{"formula": "SnSi3Ge4", "sg": "P-4m2", "case": "-1.6% uniaxial strain along [001]", "xc": "DFT-PBE", "lowest optical phonon at the zone centre (negative if imaginary) [cm⁻¹]": 54.56}
{"formula": "Bi2Al4O9", "sg": "Pbam", "case": "-2.25% biaxial strain in the (001) plane", "xc": "DFT-PBEsol", "calculated smallest direct gap [eV]": 2.550}
{"formula": "spinel MgRh2O4", "xc": "HSE06@PBE", "calculated smallest direct gap [eV]": 2.903}
{"formula": "Sn2GeSiO8", "sg": "Cmmm", "case": "+1.2% uniaxial strain along [001]", "xc": "DFT-PBEsol", "volume [Å³/atom]": 10.4}
{"formula": "Pb2GeSiO8", "sg": "P3m1", "xc": "DFT-PBE", "remark": "doubtful: it includes the strain energy of another functional's geometry", "formation energy [eV/atom]": -1.05}
{"formula": "InSc5N6", "sg": "P-6m2", "xc": "TPSS", "calculated smallest direct gap [eV]": 1.364}
{"formula": "lithium strontium tantalum selenide (Li2SrTa2Se7)", "sg": "I4/mmm", "xc": "DFT-r2SCAN", "remark": "doubtful: it includes the strain energy of another functional's geometry", "formation energy [eV/atom]": -1.06}
{"formula": "Ba-Al compound BaAl4", "sg": "I4/mmm", "case": "at 1 GPa", "xc": "PBE+D3(BJ)", "density of states within about 0.2 eV of the Fermi level [states/eV per atom]": 0.246}